compound & space group & system & theory & result \\
\hline
ZnHfF₆ & #148 & - & r2SCAN & theoretical band-gap energy 6.89 eV \\
CdMnSnO₄ & #74 & - & HSE06 & net magnetic moment μ 0.00 Bohr magnetons per atom \\
Sc3Ge7 & Cmmm & (130) surface & r²SCAN+rVV10 & work function 4.48 eV \\
Mg3PaN4 & P2/c & - & r2SCAN & rigidity modulus 76 GPa; modulus of elasticity 195 GPa \\
TiV₂O₄ & #227 & - & r²SCAN+U & formation energy -2.69 eV atom⁻¹ \\
Y3Si6N11 & P4bm & - & r²SCAN+U, at the ground state's structure & Ce(III) 5d level depth below EC (est.) 0.72 eV \\
TlBiO3 & R3c & - & HSE06 & formation energy -0.81 eV atom⁻¹ \\
Cu₂MgIn₂S₅ & #122 & - & HSE06 & theoretical band-gap energy 1.60 eV \\